compound	symmetry	system	method	remark	result
a-In–Ga–Zn–O with cation ratio In:Ga:Zn = 3:1:1	-	Zn atom (bonded to 4 O; 2.34 Å from the defect) at interstitial H (charge -1; as a hydroxyl; nearest metals In at 2.3 Å, Zn at 2.3 Å, Zn at 2.6 Å, In at 2.7 Å and In at 2.8 Å)	LAK on r2SCAN geometries	such values missed their lab check; a learned potential made the glass; it may ionize in a larger cell; metals trap two of the electrons, and in HSE06 such forms are almost never as stable as charge +1	⁶⁷Zn NQCC (C_Q) -15.1 MHz
carbon	Fd-3m	Sc_{C}, charge 0, spin 1/2, about Cs symmetry, nucleus: C with 4 C at 1.46 to 1.56 Å, 1.46 Å from the atom with the most spin, mean of 2 alike	r2SCAN on HSE06 geometries	-	local spin population from Voronoi analysis -0.002 electrons